Calculated properties

With r²SCAN+rVV10, we obtain for RuO4 adsorbed on a full inhibitor layer of acetic acid (bound by AcOH → C2H3O2* + ½ H2; 7.6 per nm²) on pristine Ru(0001) (simulation cell cross-section 1.57 nm²) (remark: not checked against measurements; the adsorbed precursor is ionized, so this holds only at about one per cell) a molecular adsorption energy (negative if bound) of -1.15 eV.

With ωB97M-V//r²SCAN+rVV10, we obtain for Hf(NO3)4 adsorbed on a full inhibitor layer of acetic acid (bound by AcOH + OH* → C2H3O2* + H2O; 3.4 per nm²), less one molecule per cell, on amorphous SiO2 film surface with an areal OH density of 4.1/nm² (simulation cell cross-section 1.45 nm²) (remark: not checked against measurements; one patch of a glass that a learned potential made; the slab has a lower form) a molecular adsorption energy (negative if bound) of -1.50 eV.

With RPBE//r²SCAN+rVV10, we obtain for (3-aminopropyl)triethoxysilane adsorbed on bare W(110) (1.13 nm² cell) (remark: not checked against measurements) a molecular adsorption energy (negative if bound) of 0.09 eV.

Calculations on hexafluoroacetylacetone (enol) adsorbed on amorphous Si3N4 surface with 4.3 NH2 nm⁻² and 4.3 NH nm⁻² (simulation cell cross-section 1.16 nm²) with ωB97M-V//r²SCAN+rVV10 (remark: not checked against measurements; one patch of a glass that a learned potential made; the slab has a lower form) yield a molecular adsorption energy (negative if bound) of -0.87 eV.